GGA-PBEsol predicts that the band of the C-H stretch of CH3 bonded to N (the lower in wavenumber of 2 such; 2 modes per cell) at the reacting site before the step NMe2* → NMe* + CH3* (earlier: NMe2 is adsorbed alone) on Mo(110) with no preadsorbed species (A$_{cell}$ = 1.1 nm²) (remark: not checked against measurements) has an infrared intensity (per cell, field normal to the surface) of 12 km/mol.

RPBE//rev-vdW-DF2 gives SiH$_3$Cl(ads) → SiH$_3$(ads) + Cl(ads) on acac-precovered (1.9 nm⁻²) Ni/Si-terminated NiSi(111) (1.54 nm² cell, acac: acetylacetonate) (remark: the clean surface was searched harder than the layer; getting through the layer probably has a higher barrier; the clean surface's cell may differ in width; it binds differently on the clean surface) an energy of the transition state less that on the clean surface, both relative to the gas of -0.10 eV.